Calculated properties

| Compound | Symmetry | Case | Theory | Remark | Surface energy [J/m²] |
|---|---|---|---|---|---|
| Sc6ReO12 | R-3, rhombohedral | (10-11)-oriented surface, 11.7-Å-thick slab | hybrid DFT (HSE06) | - | 1.3 |
| Ta4C2N | R-3m | (11-20) surface, 4.7 Å film | DFT (PBEsol) | - | 3.3 |
| BeCd2ZnS4 | R3m, rhombohedral | (11-20)-oriented surface, 3.8-Å-thick slab | hybrid DFT (HSE06) | - | 0.2 |
| Sc4In2O | I4/mmm, tetragonal | (001)-oriented surface, 7.5-Å-thick slab | DFT (r2SCAN) | - | 0.8 |
| RuH | Fm-3m | (110) surface, 8.4 Å film | DFT (PBEsol) | - | 2.6 |
| neodymium scandate | Pnma, orthorhombic | (100)-oriented surface, 5.7-Å-thick slab | DFT (PBEsol) | doubtful: the run may have ended in a false, metastable or unconverged electronic or spin state | 1.2 |
| Ti5Cu | Cmmm, orthorhombic | (100)-oriented surface, 8.0-Å-thick slab | SevenNet-0 (machine-learned potential) | - | 1.6 |
| TiIr2Ga | I4/mmm, tetragonal | (100)-oriented surface, 4.1-Å-thick slab | r2SCAN+SOC | - | 2.4 |
| Pd4Au4Ag | I4/mmm, tetragonal | (100)-oriented surface, 4.2-Å-thick slab | EAM (force field) | - | 1.5 |
| FeAsTe | P21/c, monoclinic | (100)-oriented surface, 11.2-Å-thick slab | WC | doubtful: it includes the strain energy of another functional's geometry | 1.0 |
| YbZnPb | P63mc, hexagonal | (10-10)-oriented surface, 12.2-Å-thick slab | DFT (PBEsol) | - | 1.1 |
| Pd3Ni4 | R3m | (11-20) surface, 6.6 Å film | DFT (r2SCAN) | - | 1.9 |